LAK on r²SCAN geometries predicts that an O atom (of a hydroxyl; neighbours In at 2.19 Å (which has 6 O), In at 2.20 Å (6 O); H at 0.965 Å; 0.97 Å from the defect) at interstitial H (charge +1; as a hydroxyl; nearest metals In at 2.7 Å, In at 2.7 Å, Ga at 2.9 Å, In at 3.6 Å and Ga at 4.0 Å) in InGaZnO₄ in a low-density amorphous state at 5.53 g/cm³ (remark: such values missed their lab check; a learned potential made the glass; the sign means little, as η is near 1) has a quadrupole coupling C_Q of ¹⁷O of -6.45 MHz and a field-gradient asymmetry η of 0.86.